Within r2SCAN, a (001)-oriented surface of TaW₈Mo₃ (space group C2/m, no. 12) (top layer W₂Mo, then W₂Mo and W₂Mo and, on the other side, top layer TaW₂, then W₂Mo) is found to have a mean E_surf of 3.34 J/m2 and a mean direction-averaged surface stress (tensile positive) of 4.1 N/m.

Within r2SCAN+rVV10, a (110)-oriented surface of zinc-blende InSb (space group F4̄3m, no. 216) (top layer InSb, then InSb) is found to have a direction-averaged surface stress (tensile positive) of 0.4 N/m.

A (001)-oriented surface of T′-La₂CuO₄ (top layer a half layer of CuO₂, then La, from the bulk band edges) was studied in r2SCAN, where its electron affinity equals 5.83 eV.

The (201) surface of TcP3 (space group Pnma) (ending in P over P, P and P) was studied in r2SCAN, where its work function φ equals 4.94 eV.

Within HSE06, the (130) surface of BiCuSF2 (space group Cmcm) (ending in S over Bi, from the bulk band edges) is found to have an electron affinity of 3.41 eV.

A (010)-oriented surface of TiSi (space group Cmcm, no. 63) (top layer Ti, then Si) was studied in r2SCAN, where its work function φ equals 3.49 eV.

Within r2SCAN+rVV10 with HSE06 band edges, Se vacancy in KLi2AsSe4 (space group I-42m) (remark: further charges may be stable) is found to have an unpaired-spin count for q = +1 of 1 and an unpaired-spin count for q = 0 of 0.00.

Within r2SCAN+rVV10, a small electron polaron in Hg(NO₃)(OH) (space group P2₁/c, no. 14) is found to have an energy gain upon self-trapping of 0.04 eV, a trap level below the conduction band edge of 1.14 eV, a lattice deformation energy of 1.10 eV and an activation energy for hopping of 0.04 eV.